Computed values

amorphous InGaZnO4, O atom (bonded to 3 In; 3.77 Å from the defect) at interstitial H (charge -1; as a hydroxyl; nearest metals Ga at 2.3 Å, In at 2.8 Å, In at 2.9 Å, In at 3.2 Å and In at 3.3 Å) by r²SCAN (remark: such values missed their lab check; a learned potential made the glass; it may ionize in a larger cell; metals trap two of the electrons, and in HSE06 such forms are almost never as stable as charge +1) → ¹⁷O quadrupolar coupling constant C_Q 4.91 MHz, asymmetry parameter η of the electric field gradient tensor 0.43